DFT results

O-covered Mo(110) (0.50 ML, threefold sites, 2×1), N atom (in C12H30HfN3; bonded to 2 C and Hf; one of 3 alike) of reacted Hf(NEt2)4 (split into C12H30HfN3 (on O) and C4H10N (on Mo)), surface coverage 0.55 nm⁻² / r2SCAN+rVV10 (remark: other products may be lower) / minimum N–C bond length: 1.45 Å / maximum bond distance r_max(N–C): 1.46 Å / bond distance R(N–Hf): 2.04 Å / Δz above the uppermost heavy atom of the adsorbate-free surface: 2.6 Å
clean cubic TaN(100) in a distorted geometry, surface N atom (bonded to 4 Ta, and to Hf of the adsorbate; 0.2 Å above the adsorbate-free surface's top heavy atom) beside intact adsorbed Hf(NMe2)4, surface coverage 0.65 nm⁻² / r2SCAN ΔSCF on r2SCAN+rVV10 geometries (remark: its lab check passed, but had no case like this; the thin slab distorts; the surface is metastable, as it has a lower form; the slab is probably too thin, so it may be 0.4 eV off) / N 1s core-level binding energy (CLBE, Fermi-level reference, aligned to one measured peak): 397.75 eV / N 1s BE shift from the substrate signal: -0.67 eV / initial-state part of BE(N 1s) − BE(substrate N 1s): -0.78 eV / core-hole screening contribution to the N 1s BE shift relative to the substrate signal: 0.11 eV
Zn diffusion within the Σ5 symmetric tilt grain boundary with (310) boundary plane and [001] tilt axis in fcc Rh / RPBE (remark: the same calculation in r2SCAN missed its lab check; may depend on the cell's width) / activation energy Q for diffusion parallel to [1-30], incl. any defect formation: 1.29 eV / activation energy in the easiest direction minus the bulk value: -1.96 eV / Q_gb,min − Q_bulk + E_seg: -2.10 eV
P-4m2 phase of InAlP2 with cadmium substituted for 3.12% of its aluminum atoms (3.4×10²⁰ dopants per cm³), atomically ordered alloy, neutral dopants on a regular lattice, r2SCAN cell of the dopant-free crystal, SOC off / r²SCAN (remark: the same calculation in HSE06 missed its lab check) / theoretical band gap change of the undoped host at the same hole concentration in a jellium background: 0.014 eV / conductivity effective mass of the undoped host with an equal hole concentration in jellium: 0.590 m₀ / unscreened ħω_p (undoped host, same hole concentration in jellium): 0.892 eV
zinc-blende GaAs in F-43m, Pt on Ga's site, charge 0, spin 3/2, about Td symmetry, nucleus: As with 1 Pt at 2.44 Å and 3 Ga at 2.45 to 2.46 Å, 2.44 Å from the atom with the most spin, mean of 4 alike / r2SCAN on HSE06 geometries (remark: the ground state is unsure; the isotropic part lacks core polarization; in a test radical the isotropic part was over 25% off the all-electron value) / isotropic part of the ⁷⁵As hyperfine interaction: 65.3 MHz / b(⁷⁵As) (anisotropic hf term, A∥ = a + 2b): 20.8 MHz
aqueous In-As scission with HCl as the etching species (InCl2(H2O)-AsH2 cluster for InAs), pathway with the new ligand coordinating to the metal first, 3 additional explicit waters, preformed etchant complex at 1 mol/L / LC-ωPBE-D3(BJ)/SMD//B3LYP-D4 (remark: this method missed its lab check; includes the metal's uptake of water; the metal may hold too few waters) / Gibbs energy ΔG of the post-reactive complex relative to the reactants at infinite separation (25 °C): -20.0 kJ mol⁻¹
reaction AlH3(N(CH3)3)* → AlH2(N(CH3)3)* + H* on Al/Sc-terminated Al3Sc(111) precovered with 3.0 (Cp) per nm², lateral cell area: 2.03 nm² / RPBE//rev-vdW-DF2 (remark: the surface itself rearranges; may include a further rebuilding of the surface; no saddle, as the path falls straight to the products; the top lies below the separated reactants or products) / E_max(proposed path) − E(adsorbed reactant): -0.02 eV / top of the proposed energy profile, with the gas-phase reactant as the zero of energy: -0.03 eV
baddeleyite-type hafnium oxide, C(O)–V(O) center, O sites: CN = 4 to Hf, d_avg = 2.20 Å, and CN = 3 to Hf, d_avg = 2.08 Å, M = 0 μB (q = +2), 1 μB (q = +1), metastable at q = +2 / DD-r2SCAN (remark: one charge is never the lowest (negative U)) / ΔQ (+2/+1): 5.78 amu^½ Å / maximum atomic displacement between charge states +2 and +1: 0.65 Å